First-principles data

| Compound | System | Functional | Shortest nonbonded distance from adsorbate H to surface Cu [Å] | Largest change in Co-C bond length on adsorption [Å] | Largest change in C-C bond length on adsorption [Å] |
|---|---|---|---|---|---|
| Co(MeCp)2 adsorbed on bare Cu(111) | 1.14 intact molecules per nm² | r2SCAN+rVV10 | 2.54 | -0.069 | 0.015 |